- K2EuSiSe5 (P21/c): HSE06 calculated least direct gap 1.95 eV; vs expt.: band gap = 2.0 eV (monoclinic)
- Sc4Rh3Al (P4/mmm): r2SCAN elastic constant (C11) 194 GPa, elastic constant (C12) 82.9 GPa, elastic constant (C13) 109 GPa, elastic constant (C33) 152 GPa, elastic constant (C44) 65.4 GPa, elastic constant (C66) 41.4 GPa